Calculated properties

Task: estimate the PBEsol+DMFT result for cubic CoN (Fm-3m, No. 225).
Answer: largest lasting moment of a d shell in the paramagnet 0.317 μB, largest instantaneous moment of a d shell 1.391 μB and mass enhancement of the quasiparticles 1.466

Task: estimate the PBEsol+SOC result for Pu2Pt2In (P4/mbm) (remark: not the ground state).
Answer: density of states within about 0.2 eV of the Fermi level 2.503 states/eV per atom, largest spin moment on one atom 4.507 μB and largest orbital moment on one atom, in size 2.634 μB

Task: estimate the PET-OMat-S (machine-learned potential) result for antifluorite SnK2Cl6 ((001) plane strained biaxially by +1%).
Answer: energy relative to the unstrained cell 0.294 meV/atom and mean in-plane stress, positive in tension 0.161 GPa

Task: estimate the RPA@PBEsol result for orthorhombic FeZrH (Pmma, No. 51) (remark: doubtful: it includes the strain energy of another functional's geometry).
Answer: energy of formation -0.23 eV per atom

Q: What does mBEEF give for orthorhombic ordered W0.5Mo0.5IrCo2 (Amm2, No. 38)?
A: The density of states within about 0.2 eV of the Fermi level is 0.496 states/eV per atom, the spin polarisation near the Fermi level is 9.97 % and the largest spin moment on one atom is 1.281 μB.

Q: What does r2SCAN meta-GGA give for cubic VYO3 (Pm-3m, No. 221) (remark: doubtful)?
A: The net moment is 0.40 μB per atom.

Task: estimate the DFT (PBEsol) result for tetragonal Al4NiCuRu2 (P4mm, No. 99).
Answer: lowest optical phonon at the zone centre (negative if imaginary) 104.4 cm⁻¹

Task: estimate the MACE-MPA-0 (machine-learned potential) result for tetragonal RuCu8 (I4/mmm, No. 139).
Answer: shear modulus (Hill average) 52.37 GPa, Young's modulus (Hill average) 140.2 GPa, elastic constant C11 233.8 GPa, elastic constant C12 77.52 GPa, elastic constant C13 129.0 GPa and elastic constant C33 166.6 GPa